Calculated properties

TaCuBaSe4 (space group P2_1/m) by r2SCAN+rVV10 shifted to the HSE06 gap -> RI at 589 nm (8° from the c axis) 2.88, n_b(589 nm) 2.94, refractive index nearly perpendicular to (100) at a wavelength of 589 nm 3.13
C2H4CuN8O2 (space group P-1) by r2SCAN+rVV10 shifted to the HSE06 gap -> refractive index at 589 nm for light polarized at 45° to a 1.53, refractive index for 589 nm light polarised at an angle of 43° to the b-axis 1.80, RI at 589 nm (38° from the c axis) 1.88